Calculated properties

first intermediate in the aqueous cleavage of the Si-P bond of SiF3-PH2 (a cluster model of phosphorus-doped silicon) by HF2⁻, 3 further explicit waters, etchant at 1 mol/L, associative path; at this point: adduct by ωB97M-V/SMD//B3LYP-D4 → Si-P Wiberg bond order (bond to the leaving group) 0.90, intrinsic atomic orbital charge on the central Si 1.78 e, intrinsic atomic orbital charge on the leaving P -0.22 e
the first intermediate in the aqueous cleavage of the Si-P bond of SiH2(OH)-PH2 (a cluster model of phosphorus-doped silicon) by OH⁻ with N(CH3)4⁺, 3 further explicit waters, etchant at 1 mol/L, its parts already together, associative path; at this point: adduct by ωB97M-V/SMD//B3LYP-D4 → Si-P Wiberg bond order (bond to the leaving group) 0.65, intrinsic atomic orbital charge on the central Si 1.13 e, intrinsic atomic orbital charge on the leaving P -0.41 e